DFT results

CsCd4As3 in P4/mmm | DFT-r2SCAN | mass per unit volume: 5.97 g/cm³ | E_hull (compound itself excluded from the hull): -18 meV atom⁻¹ | cohesive energy (E_coh): 2.06 eV/atom
Li2MgSn in Fm-3m | DFT-PBE | mass per unit volume: 3.49 g/cm³ | E_hull (compound itself excluded from the hull): 21 meV atom⁻¹ | cohesive energy (E_coh): 2.31 eV/atom | density of states at the Fermi energy: 0.23 per eV per atom
Ce2Mo3O10 in I4/mmm | r2SCAN+U | mass per unit volume: 6.24 g/cm³ | E_hull (compound itself excluded from the hull): 151 meV atom⁻¹ | density of states at the Fermi energy: 0.07 per eV per atom
LiLaCu2P2 in P-3m1 | DFT-r2SCAN | mass per unit volume: 5.73 g/cm³ | E_hull (compound itself excluded from the hull): -55 meV atom⁻¹ | cohesive energy (E_coh): 4.26 eV/atom | density of states at the Fermi energy: 0.05 per eV per atom
PaPtGa in P-62m | DFT-r2SCAN | mass per unit volume: 13.86 g/cm³ | E_hull (compound itself excluded from the hull): -60 meV atom⁻¹ | cohesive energy (E_coh): 5.89 eV/atom | density of states at the Fermi energy: 0.86 per eV per atom
Hf2NiPt in Amm2 | DFT-r2SCAN | mass per unit volume: 14.53 g/cm³ | E_hull (compound itself excluded from the hull): 20 meV atom⁻¹ | cohesive energy (E_coh): 6.61 eV/atom | density of states at the Fermi energy: 0.50 per eV per atom
U3Ir4Ge4 in Cm | DFT-r2SCAN | mass per unit volume: 14.24 g/cm³ | E_hull (compound itself excluded from the hull): 100 meV atom⁻¹ | cohesive energy (E_coh): 6.10 eV/atom | density of states at the Fermi energy: 0.67 per eV per atom
FeVO3 in R-3 | r2SCAN+U | mass per unit volume: 5.07 g/cm³ | E_hull (compound itself excluded from the hull): -1 meV atom⁻¹
KV(SO4)2 in C2/m | r2SCAN+U | mass per unit volume: 2.82 g/cm³
La2PtP2 in P63/mmc | DFT-r2SCAN | mass per unit volume: 7.45 g/cm³ | E_hull (compound itself excluded from the hull): 7 meV atom⁻¹ | cohesive energy (E_coh): 5.72 eV/atom | density of states at the Fermi energy: 0.23 per eV per atom
Cd2Al6Se2S9 in P1 | DFT-r2SCAN | mass per unit volume: 3.15 g/cm³ | E_hull (compound itself excluded from the hull): 13 meV atom⁻¹ | cohesive energy (E_coh): 4.05 eV/atom
UBe2C2 in P-3m1 | DFT-r2SCAN | mass per unit volume: 9.02 g/cm³ | E_hull (compound itself excluded from the hull): 82 meV atom⁻¹ | cohesive energy (E_coh): 5.85 eV/atom | density of states at the Fermi energy: 0.48 per eV per atom
Fe6RuBe2 in R-3 | DFT-r2SCAN | mass per unit volume: 7.51 g/cm³ | cohesive energy (E_coh): 4.63 eV/atom | density of states at the Fermi energy: 0.443 per eV per atom
ThMn12-type YCo12 | DFT-r2SCAN | mass per unit volume: 8.42 g/cm³ | E_hull (compound itself excluded from the hull): 9 meV atom⁻¹ | cohesive energy (E_coh): 4.72 eV/atom | density of states at the Fermi energy: 0.79 per eV per atom
manganese selenogallate in I-42m | DFT-r2SCAN | mass per unit volume: 4.85 g/cm³ | E_hull (compound itself excluded from the hull): 12 meV atom⁻¹ | cohesive energy (E_coh): 3.49 eV/atom
MgHfF6 in R-3 | DFT-r2SCAN | mass per unit volume: 4.40 g/cm³ | E_hull (compound itself excluded from the hull): -11 meV atom⁻¹ | cohesive energy (E_coh): 5.66 eV/atom
CaBeGe in P63/mmc | DFT-r2SCAN | mass per unit volume: 3.47 g/cm³ | E_hull (compound itself excluded from the hull): 17 meV atom⁻¹ | cohesive energy (E_coh): 3.74 eV/atom | density of states at the Fermi energy: 0.28 per eV per atom
LiLaMgIrO6 in R3 | DFT-r2SCAN | mass per unit volume: 6.58 g/cm³ | cohesive energy (E_coh): 5.31 eV/atom
Li7TlSn in Imma | DFT-r2SCAN | mass per unit volume: 3.72 g/cm³ | E_hull (compound itself excluded from the hull): 32 meV atom⁻¹ | cohesive energy (E_coh): 2.12 eV/atom | density of states at the Fermi energy: 0.21 per eV per atom
Ti6O11 in C2/m | r2SCAN+U | mass per unit volume: 3.75 g/cm³ | density of states at the Fermi energy: 0.091 per eV per atom
La2IBr2 in C2/m | r2SCAN+rVV10 | mass per unit volume: 5.25 g/cm³ | E_hull (compound itself excluded from the hull): 65 meV atom⁻¹ | cohesive energy (E_coh): 4.27 eV/atom
zirconium triselenide in P21/m | r2SCAN+D3 | mass per unit volume: 5.68 g/cm³ | E_hull (compound itself excluded from the hull): -64 meV atom⁻¹
Ba6Co6O17 in Cm | r2SCAN+U | mass per unit volume: 5.98 g/cm³ | E_hull (compound itself excluded from the hull): 44 meV atom⁻¹
Rb2Ba2V3F12 in P-3 | r2SCAN+rVV10 | mass per unit volume: 4.94 g/cm³ | cohesive energy (E_coh): 5.10 eV/atom